Calculated properties

With LAK ΔSCF on r2SCAN geometries, we obtain for amorphous Ga-Zn mixed oxide with a molar Ga-to-Zn ratio of 5:1 (defect-free, quenched sample 8) (remark: such values missed their lab check; a learned potential made the glass) a shift in the mean binding-energy separation (O 1s minus Ga 2p) with respect to crystalline β-Ga2O3 of -0.02 eV and a Δ[EB(O 1s) − EB(Zn 2p)] (mean binding energies, relative to crystalline ZnO) of 0.00 eV. With LAK ΔSCF on r2SCAN geometries, we obtain for amorphous In-Ga-Zn-O (In:Ga:Zn = 5:1:3) (defect-free) (remark: such values missed their lab check; a learned potential made the glass) a change in the average O 1s minus Ga 2p core-level binding-energy separation with respect to crystalline β-Ga2O3, mean over 6 quenched samples of -0.38 eV, a change in the average O 1s minus Ga 2p core-level binding-energy separation with respect to crystalline β-Ga2O3, lowest value among 6 quenched samples of -0.57 eV, a Δ(mean ΔBE O 1s − Ga 2p) vs crystalline β-Ga2O3, highest among 6 quenched samples of -0.25 eV, a 1σ variation of the shift in mean ΔBE(O 1s − Ga 2p) across 6 quenched models of 0.11 eV, a ΔΔE_B(O 1s − In 3d), atom-averaged, relative to crystalline In2O3, mean over 6 quenched samples of 0.00 eV and a lowest shift among 6 quenched samples in the mean O 1s minus In 3d binding-energy difference, referenced to crystalline In2O3 of -0.05 eV.